Formula, Space group, Functional, Log moment slope with log volume, Hydrostatic bulk modulus [GPa]
FeSbO4, Cmmm, r²SCAN+U, 0.00, 196
Ba4MgIn3 intermetallic, P4/mmm, r²SCAN, 3.53, 22.0
CoPd2Au intermetallic, P4/mmm, r²SCAN, -0.03, 160
NbMnFeGa intermetallic, F-43m, r²SCAN, 0.98, 142
BaCo2Ga2, Fddd, r²SCAN, 2.39, 51.4
Nb2Fe3Co intermetallic, P63/mmc, r²SCAN, 1.33, 163
titanium manganese phosphide Ti2Mn12P7, P-6, r²SCAN, 1.86, 121
Ba2NiOsO6, P-3m1, r²SCAN+U, 0.08, 129
lanthanum antimonide La5Sb3, P63/mcm, r²SCAN+rVV10, 2.65, 58.1
MgCo5Zn7 intermetallic, Imm2, r²SCAN, 0.61, 116
MgMnRh4Ga2 intermetallic, P4/mmm, r²SCAN, 0.47, 186
CrCo5Al4, P4/mmm, r²SCAN, 1.53, 196